zinc blende gallium monoarsenide in F-43m, no. 216, $\mathrm{Ag_{Ga}}$ defect, spin-polarized, total moment 1 μB at charge state -1 and 0 μB at charge state -2 by HSE06 (remark: from an extrapolated curve; such barriers missed their lab check, and real ones can be far lower) => classical barrier to hole trapping by the defect in charge state -2, from configuration-coordinate curves 0.63 eV
Ta_1 on Ir(110) by transition-state theory on RPBE with PBEsol's prefactor (remark: the same calculation in r2SCAN+rVV10 missed its lab check on barriers) => per-path rate constant for hopping in the direction with the second-lowest barrier at 25 °C 4.9e-21 s⁻¹, per-path rate constant for hopping in the direction with the second-lowest barrier at 100 °C 1.7e-14 s⁻¹, per-path rate constant for hopping in the direction with the second-lowest barrier at 250 °C 4.6e-07 s⁻¹, per-path rate constant for hopping in the direction with the second-lowest barrier at 400 °C 0.0061 s⁻¹
elementary step SiF$_3$N(CH$_3$)$_2$* + * → SiF$_2$N(CH$_3$)$_2$* + F* on Mo$_5$Si$_3$(110) with Si termination by harmonic transition-state theory on optB88-vdW//rev-vdW-DF2 (remark: the same calculation in rev-vdW-DF2 missed its lab check on barriers) => log10 of the forward rate constant in s⁻¹ at 200 °C 2.0, log10 of the forward rate constant in s⁻¹ at 300 °C 3.4, log10 of the forward rate constant in s⁻¹ at 400 °C 4.4, log10 k$_b$ (s⁻¹ per site, unit coverages) at 300 °C 0.5, log10 of the reaction probability per gas-surface collision at 300 °C -8.3
amorphous InGaZnO$_4$ with a surface OH density of 6.9 nm⁻², band of the O-H stretch of weakly hydrogen-bonded OH bonded to Ga (one mode per cell) at the reacting site after the step O-HfCl3* + H2O → O-HfCl2(OH)* + HCl (earlier: HfCl4 binds at O-H and loses Cl as HCl), cell covering 1.2 square nanometres by rev-vdW-DF2 (remark: such values missed their lab check in r2SCAN+rVV10; one small patch, and a learned potential made the glass; other bonds also changed, which the equation doesn't show; the product may have lower forms) => harmonic wavenumber 3551 cm⁻¹
monoclinic ZrO2 in P21/c, Ge on Zr's site next to Mg on Zr's site, charge -1, spin 1/2, about C1 symmetry, nucleus: Ge with 6 O at 1.85 to 2.04 Å, part of the defect, 1.85 Å from the atom with the most spin by PBEsol on HSE06 geometries (remark: this charge is never the stable one; the isotropic part lacks core polarization) => isotropic component of the germanium-73 hyperfine tensor 7.77 MHz, anisotropic ⁷³Ge hyperfine coupling constant b (A∥ = a + 2b) 0.16 MHz
the gas-phase insertion HfI4 + GeH2 → Hf(GeH2I)I3 by ωB97M-V//ωB97X-D3(BJ) (remark: this method missed its lab check on transition metals' reaction enthalpies; the bond is only partly broken in the product) => enthalpy of reaction at 298 K -111.6 kJ mol⁻¹, Gibbs free energy of reaction at 100 °C and 1 bar -57.7 kJ mol⁻¹, Gibbs free energy of reaction at 200 °C and 1 bar -42.9 kJ mol⁻¹, Gibbs free energy of reaction at 300 °C and 1 bar -28.3 kJ mol⁻¹, Gibbs free energy of reaction at 400 °C and 1 bar -13.8 kJ mol⁻¹
In vacancy in the interface region of Al$_2$O$_3$ on In-terminated InP(001), 3.5 Å deep in InP, measured from interface 1 (upper cation-terminated (001) face of InP against Al$_2$O$_3$), 4 P neighbours by HSE06 (remark: one site in one model; one charge is only metastable; includes a wider rearrangement of the stack; this method missed its lab check; includes rebonding) => Franck–Condon (vertical) charge transition level, -2 → -1, above the InP valence band edge 0.35 eV, Franck-Condon relaxation energy in charge state -1 after the vertical transition from -2 1.45 eV, mass-weighted atomic displacement on charge capture or emission, ΔQ (-1/-2) 23.0 amu^½ Å
a single F adatom on Rh(100) by PBEsol (remark: not checked against measurements) => energy change on adsorbing an isolated atom on the surface (negative if bound) -4.175 eV
BN (boron nitride) in F-43m, no. 216, $\mathrm{C_{N}}$–$\mathrm{Va_{N}}$ pair, charge -1, spin 1/2, about Cs symmetry, nucleus: B with 2 N at 1.53 to 1.54 Å and 1 C at 1.56 Å, 2.53 Å from the atom with the most spin by r2SCAN on HSE06 geometries => nuclear quadrupole coupling constant of ¹¹B 2.40 MHz, net unpaired spin inside the atomic Voronoi polyhedron 0.123 electrons
reaction Al(CH$_3$)$_3$* → Al(CH$_3$)$_2$* + CH$_3$* on Al-terminated Al$_3$Ti(110) precovered with 3.6 N(CH$_3$)$_2$ per nm², 1.4 nm² of surface per periodic cell by optB88-vdW//rev-vdW-DF2 (remark: the same calculation in rev-vdW-DF2 missed its lab check on clean surfaces' barriers; an adsorbed state may be short-lived; it may split as it lands; the layer rearranges into a higher form than its reference, and a lower one may exist; the barrier may be far too high, as the top wasn't joined to the reactant; no saddle, as the path falls straight to the products; further bonds break past the saddle) => proposed-path barrier height above the adsorbed initial state 1.05 eV
MgF$_2$ bulk phase in P42/mnm, etch reaction MgF2(s) + 2 CH3OH(g) → Mg(OCH3)2(g) + 2 HF(g) by r2SCAN+rVV10 => net reaction energy per atom removed 5.72 eV
SiO$_2$ (silicon(IV) oxide) in P4$_2$/mnm, no. 136, rutile structure, uniaxial tensile stress along [001] by r2SCAN (remark: past the first instability in r2SCAN) => ε$_{trans}$ along [100] at ε$_{axial}$ = +32.5% -5.7 %
Hf$_{0.5}$Zr$_{0.5}$O$_2$:Tm (Pca2₁, 12.5% cation-site substitution, 3.12% of O sites vacant for charge balance), 0 GPa, Hf$_{14}$Zr$_{14}$Tm$_4$O$_{62}$ quasirandom supercell, single configuration, single domain, 1-axis on the long axis, 3-axis on the polarization vector as defined from cubic fluorite by PBEsol (remark: not checked against measurements) => e$_{31}$ 0.24 C m⁻², e$_{32}$ -1.01 C m⁻², e$_{15}$ 0.25 C m⁻², e$_{24}$ 0.79 C m⁻²
ordered Ga$_{0.875}$Al$_{0.125}$As in F-43m, no. 216, $\mathrm{Na_{Al}}$ defect, alloy with an ordered atomic arrangement by HSE06 (remark: spin-orbit coupling matters here, and is left out; may be too deep; a charge may not be stable) => transition level ε(0/-) measured from the VBM 0.40 eV, transition level ε(0/-) measured down from the CBM 1.09 eV
a-InZnO (In:Zn = 2:1), O atom (bonded to 1 In and 3 Zn; 2.84 Å from the defect) at interstitial H (charge +1; as a hydroxyl; nearest metals Zn at 2.4 Å, In at 2.6 Å, In at 2.7 Å, In at 2.7 Å and Zn at 3.0 Å) by r2SCAN (remark: not checked against measurements; a learned potential made the glass; includes a lasting rearrangement of the glass; without the cell's charged background, about 0.2 eV higher per unit of positive charge; with the core hole its sign may differ) => initial-state O 1s core-level binding energy shift relative to the O average in the defect-free film -0.42 eV, ΔE$_B$(O 1s, initial state) with respect to the same site in the defect-free cell -0.12 eV
Ga on Al's site near the interface of Al2O3 on Al0.25Ga0.75N(0001), 4.8 Å into the amorphous Al2O3 from interface 2, the N face, (000-1), of Al0.25Ga0.75N against Al2O3, at a site bonded to 5 O by HSE06 (remark: one site in one model) => net magnetic moment (spin only) in charge state 0 0.00 Bohr magnetons, closest-neighbor bond length of the Ga atom, to O, charge state 0 1.801 Å, intrinsic atomic orbital charge, Ga atom, q = 0 1.15 e
amorphous mixed oxide of indium, gallium and zinc in the atomic proportions 1:3:6, Ga atom (with a share of the trapped electrons; neighbours O at 1.90, 1.94 and 1.99 Å; nearest metal Zn at 2.47 Å; 1.79 Å from the defect) at an O vacancy holding one H (charge -1; as H on metal; the missing O was bonded to 1 Ga and 3 Zn; nearest metals Zn at 1.7 Å, Ga at 1.8 Å, Zn at 2.1 Å, Zn at 2.1 Å and Ga at 3.4 Å) by HSE06 on r2SCAN geometries (remark: such values missed their lab check; a learned potential made the glass; it may ionize in a larger cell; metals trap two of the electrons, and in HSE06 such forms are almost never as stable as charge +1) => ⁷¹Ga C_Q -24.6 MHz, asymmetry parameter of the nuclear quadrupole interaction 0.54
ScF$_3$(100) surface at a six-coordinate site, ligand transfer F* + HCl → Cl* + HF, which hands Cl to a top Sc atom (originally bonded to 6 F), simulation cell with a 1.62 nm² cross-section parallel to the surface by HSE06-D3(BJ)//r2SCAN+rVV10 (remark: r2SCAN+rVV10 missed its lab check on barriers; a barrierless path may exist; a higher saddle may lie on the way; a lower path may exist; a more strongly bound state lies off this path) => largest cumulative energy rise from any state to a later one on the reaction and desorption pathway 1.16 eV
quartz-type germanium(IV) oxide, $\mathrm{S_{O}}$ defect, spin state with total moment 0 μB for defect charge +2 and 1 μB for defect charge +1, metastable form of the defect at charge +1 by HISS (remark: it has rearranged away from the named sites; the same atoms are lower as another defect; such barriers missed their lab check, and real ones can be far lower) => Marcus electron-capture barrier, q = +2 0.21 eV, classical barrier to hole trapping by the defect in charge state +1, from configuration-coordinate curves 0.89 eV, Marcus-theory energy barrier to hole capture, initial charge +1 0.43 eV
WS2 in P63/mmc, 2H polytype, in shear on (0001) along [1-100], other stresses relaxed by rev-vdW-DF2 (remark: the same calculation in r2SCAN+rVV10 missed its lab check) => ideal shear strength τ$_{max}$ (first peak of true stress vs. strain) 0.59 GPa
cubic yttrium sesquioxide, $\mathrm{Cu_{Y}}$ defect, q = -1, S = 1/2, 6-fold coordinated Y site with a mean O–Y distance of 2.28 Å, approximate C1 symmetry by r2SCAN on HSE06 geometries => total net spin on copper atoms 0.65 electrons, total net spin on oxygen atoms 0.34 electrons, total net spin on yttrium atoms 0.01 electrons
a-Al$_2$O$_3$ with F coverage of 7.2 nm⁻², N atom (bonded to 2 C and Si, and to Al of the surface; N-C 1.50 Å, N-Si 1.82 Å, N-surface Al 2.10 Å) of intact adsorbed SiMe2(NMe2)2, 0.90 nm⁻² coverage by r2SCAN ΔSCF on r2SCAN+rVV10 geometries (remark: not checked against measurements; one small patch, and a learned potential made the glass; the surface is metastable, as it has a lower form) => N 1s core-electron binding energy shift (ΔCEBE) from N with 2 C and one Si as bonded neighbors in an isolated Me2Si(NMe2)2 molecule 2.94 eV, N 1s XPS binding energy shift due to initial-state effects, relative to N attached to 2 C and Si in bis(dimethylamino)dimethylsilane (BDMADMS) vapor 3.94 eV, final-state effect on the nitrogen 1s binding energy shift measured from N with 2 C and one Si as bonded neighbours in Me2Si(NMe2)2 vapour -1.00 eV
ordered Hf$_{0.5}$Zr$_{0.5}$O$_2$ in Pc, no. 7, $\mathrm{C_{O}}$–$\mathrm{La_{Hf}}$ pair, polar orthorhombic phase, Hf and Zr in alternate (001) planes, charge 0, spin 1/2, on the O site with 2 Hf and 2 Zr at a mean 2.19 Å, about C1 symmetry, nucleus: O with 1 C at 1.40 Å, 1 Hf at 2.30 Å and 2 Zr at 2.30 Å, 1.4 Å from the atom with the most spin by DD-PBE0 on HSE06 geometries (remark: this charge is never the stable one) => isotropic hyperfine interaction with the oxygen-17 nucleus -13.3 MHz, ¹⁷O anisotropic hfi parameter (A∥ − a)/2 -22.6 MHz, ¹⁷O NQCC -6.96 MHz, net unpaired spin inside the atomic Voronoi polyhedron 0.134 electrons
Hf$_{0.5}$Zr$_{0.5}$O$_2$:Sr (Pca2₁, 3.12% cation-site substitution, 1.56% of O sites vacant for charge balance), in-plane lattice fixed to the polar phase's (111) plane at -3% biaxial strain, most stable orientation of this phase, one Zr$_{16}$Hf$_{15}$SrO$_{63}$ special quasirandom structure by PBEsol (remark: not checked against measurements) => film energy relative to the polar orthorhombic phase (Pca2_1) film -0.2 meV per formula unit
wurtzite AlN in P63mc, C on N's site next to S on N's site, charge +1, spin 1/2, about Cs symmetry by DD-PBE0 on HSE06 geometries => total net spin on aluminum atoms 0.14 electrons, total net spin on carbon atoms 0.64 electrons, total net spin on nitrogen atoms 0.15 electrons, total net spin on sulfur atoms 0.07 electrons
a-InZnO (In:Zn = 1:5), O atom (neighbours Zn at 2.02 Å (which has 4 O), Zn at 2.06 Å (4 O), Zn at 2.07 Å (4 O), Zn at 2.11 Å (4 O), Zn at 2.16 Å (5 O)), pristine, quenched model 5, 1 eV broadening, energies calibrated against the measured ZnO peak by r2SCAN with half a core hole (remark: such values missed their lab check; a learned potential made the glass) => rising-edge energy at 0.25 Mb in the O K-edge absorption spectrum 532.24 eV, normalized first moment of the O K-edge XAS spectrum over 528–548 eV 538.55 eV, 1st peak energy in O K-XANES (of 2 peaks) 535.6 eV, O K-edge absorption peak energy (2nd of 2 peaks) 544.5 eV
FeF3(01-12) at its fivefold site, reaction Fe(acac)2* + F* + Sn(acac)2(g) → Fe(acac)3* + SnF(acac)(g) at a top Fe atom (originally bonded to 5 F), 1.33 nm² cell by r2SCAN+rVV10 (remark: not checked against measurements; a state may be metastable; crowded by its periodic images) => reaction energy of ligand uptake 0.73 eV
bare Mo(110) surface, F atom (bonded to Si, and to Mo of the surface) of intact adsorbed SiMe3F, 0.89 nm⁻² coverage by RPBE ΔSCF on r2SCAN+rVV10 geometries (remark: its lab check passed, but had no case like this; at best metastable, as a reacted form is lower) => binding energy of the F 1s photoemission line (zero at the Fermi level, calibrated using one measured line) 686.45 eV
aqueous cleavage of the Si-H bond of Si(OH)-H on an edge of a ten-atom cage cut from silicon and capped with H, as on a (100) face (a cluster model of silicon) by water (helped by NH3), associative attack at 1 molar etchant, with 3 more water molecules included explicitly by r2SCAN-D4/SMD//B3LYP-D4 (remark: this method missed its lab check) => complexation free energy at 25 °C (reactant complex minus separated reactants) 4.4 kJ mol⁻¹, relative Gibbs energy of TS1 (Si-O bond forming and H transfer, 25 °C, separated reactants taken as zero) 37.8 kJ mol⁻¹, free-energy difference at 25 °C (first intermediate, an adduct, minus separated reactants) 32.0 kJ mol⁻¹, Gibbs free energy of the second intermediate (bond cleaved, new group on the central atom) relative to the separated reactants at 25 °C 36.6 kJ mol⁻¹, Gibbs free energy of TS3 (H transfer) relative to the separated reactants at 25 °C 32.4 kJ mol⁻¹, Gibbs free energy of the product complex relative to the separated reactants at 25 °C -72.7 kJ mol⁻¹
(0001) surface of β-Si$_3$N$_4$ covered by 6.0 NH$_2$ and 6.0 NH per nm², reaction Ni(CO)4 → Ni(CO)3* + CO (neutral ligand's displacement), cell cross-section 1.50 nm² parallel to the surface by HSE06-D3(BJ)//r2SCAN+rVV10 (remark: not checked against measurements) => activation energy with respect to the adsorbed reactant 0.99 eV, E$_{TS}$ relative to separated reactants 0.54 eV, barrier for the back reaction of the adsorbed products 0.35 eV, max(E$_j$ − E$_i$) over all states i and later states j of the reaction path, including the desorbed state 0.99 eV
amorphous mixed oxide of indium, gallium and zinc in the atomic proportions 3:2:1, O atom (bonded to 3 In and 1 Zn; 3.91 Å from the defect) at an O vacancy holding two H (charge +2; as one H on metal and a hydroxyl; the missing O was bonded to 1 In, 1 Ga and 1 Zn; nearest metals Zn at 1.9 Å, Ga at 1.9 Å, In at 2.3 Å, Ga at 3.3 Å and In at 3.7 Å) by r2SCAN (remark: such values missed their lab check; a learned potential made the glass; the sign means little, as η is near 1) => C_Q(¹⁷O) 2.40 MHz, asymmetry parameter of the nuclear quadrupole interaction 1
thermal atomic layer deposition of Mo$_2$N from MoCl$_4$ followed by N$_2$H$_4$ on the Mo/N-terminated (001) surface of β-Mo$_2$N, doses: 10 Pa for 2 s then 100 Pa for 10 s, with 5 s purges by a mean-field microkinetic model on r2SCAN+rVV10//rev-vdW-DF2 (worse than guessing on published processes) (remark: this model missed its lab check; the model lacks some of a nitride's states, so a lack of growth may be false; saturation is unsure, as dense layers rebuild the surface; no growth of Mo2N; that may be false, as this functional puts deposition too far uphill) => net growth per cycle of molybdenum at a deposition temperature of 100 °C 0.00 atoms/nm², net growth per cycle of nitrogen at a deposition temperature of 100 °C 0.00 atoms/nm², net growth per cycle of molybdenum at a deposition temperature of 200 °C 0.00 atoms/nm², net growth per cycle of nitrogen at a deposition temperature of 200 °C 0.00 atoms/nm², net growth per cycle of molybdenum at a deposition temperature of 300 °C 0.00 atoms/nm², net growth per cycle of nitrogen at a deposition temperature of 300 °C 0.00 atoms/nm²